According to r2SCAN, Ti4H3 [I-43d] has a calculated density of 4.17 g/cm3, an E_hull (compound itself excluded from the hull) of 60 meV atom⁻¹, an energy of cohesion of 3.97 eV atom⁻¹ and a density of states at the Fermi level of 0.66 per eV per atom.
At the r2SCAN level, La3H2S2 [R-3m] shows a calculated density of 5.41 g/cm3, an energy of cohesion of 4.91 eV atom⁻¹ and a density of states at the Fermi level of 0.417 per eV per atom.